{"formula": "amorphous SiO2 with 4.1 OH per nm²", "case": "reaction C2H3O2* + NH3 → AcOH + NH2* at a full inhibitor layer of acetic acid (bound by AcOH + OH* → C2H3O2* + H2O; 3.4 per nm²), 1.45 nm² cell, gas at 10 Pa", "xc": "transition-state theory on ωB97M-V//r2SCAN+rVV10", "remark": "r2SCAN+rVV10 missed its lab check on layers' densities and losses; a higher saddle may lie on the way; one patch of a glass that a learned potential made; the loss may only thin the layer; the slab has a lower form", "base-10 logarithm of the per-site net rate in s⁻¹ at 150 °C, assuming no competing reactions": -4.7, "base-10 logarithm of the per-site net rate in s⁻¹ at 250 °C, assuming no competing reactions": -3.8, "base-10 logarithm of the per-site net rate in s⁻¹ at 350 °C, assuming no competing reactions": -3.2, "base-10 logarithm of the per-site net rate in s⁻¹ at 450 °C, assuming no competing reactions": -2.7}